DFT results

| Crystal | System | Theory | Remark | Hf 4f7/2 relative binding energy (substrate line set to zero) [eV] |
|---|---|---|---|---|
| HfO2(-111) (monoclinic, hydroxylated, 2.3 terminal OH nm⁻² + 2.3 bridging OH nm⁻²) | Hf atom (bonded to 4 O, and to 2 O of the surface) of intact adsorbed Hf(OMe)4, adsorption density 0.76 nm⁻² | PBEsol ΔSCF on r²SCAN+rVV10 geometries | its lab check passed, but had no case like this; a bond of the surface opens; less sure for a transition metal in a compound | 0.08 |